{"formula": "Mg6GaAl", "sg": "P4/mmm", "xc": "r2SCAN+SOC", "average volume per atom [A^3/atom]": 20}
{"formula": "Hg7Se6Te", "sg": "R3m", "case": "at 1.5 GPa", "xc": "Stillinger-Weber (force field)", "average volume per atom [A^3/atom]": 28}
{"formula": "RuAl3", "sg": "Pm-3n", "xc": "rVV10", "average volume per atom [A^3/atom]": 15}
{"formula": "rhombohedral Ir3RuO8", "sg": "R-3, No. 148", "xc": "DFT (PBEsol)", "average volume per atom [A^3/atom]": 10}